Calculations on AsTeSe (space group C2/m) with r2SCAN+rVV10 yield an in-plane m_e* of 0.44 mₑ, an electron effective mass m_n* (density of states) of 0.39 mₑ, an effective density of states in the conduction band at 300 K of 6.1e+18 cm^-3, an energy difference between the first and second conduction bands of 0.50 eV, an effective hole mass of 0.24 mₑ and an in-plane hole mass of 0.20 mₑ.
Calculations on SnPdPt2 (space group P4/mmm) with r2SCAN yield an interband part of Im ε(ω) at a photon energy of 3 eV of 16 and an interband part of Im ε(ω) at a photon energy of 5 eV of 7.1.
With r2SCAN, we obtain for MoPt2-type VPt2 (space group Immm) an electronic DOS at the Fermi energy of 0.55 per eV per atom.
Calculations on MoSi2-type PdTi2 with r2SCAN yield a bulk elastic modulus of 152 GPa.